1. (110)-oriented Zr₃TiO₈ surface (Fmm2, #42): r2SCAN+rVV10 surface energy γ 1.8 J/m2
2. Hf₄PdC₃ (R3̄m, #166): r2SCAN+rVV10 volume per atom 14 Å^3/atom